Calculated properties

1. WMoS2Se2 (P-3m1), +0.5% uniaxial strain along [1-100]: GFN1-xTB (tight binding) (remark: doubtful: it relaxed to a cell whose proportions differ from the given one's by over 8%) volume 18.4 Å³ per atom